DFT results

CoPS (space group Pbca), element: P / r²SCAN / average screening-induced shift of the phosphorus 2p3/2 level: 0.29 eV